First-principles data

As4B3In2Sb (Cm); MACE-MPA-0 (machine-learned potential); formation enthalpy 0.18 eV/atom
PtScZn2 (Fm-3m); hybrid DFT (HSE06) (remark: doubtful: it includes the strain energy of another functional's geometry); formation enthalpy -0.76 eV/atom
normal spinel Mg2O4Sn; DFT (LDA) (remark: doubtful: it includes the strain energy of another functional's geometry); formation enthalpy -2.58 eV/atom
BeCd2Zn2Te5 (R3m); PET-OMat-S (machine-learned potential); formation enthalpy -0.40 eV/atom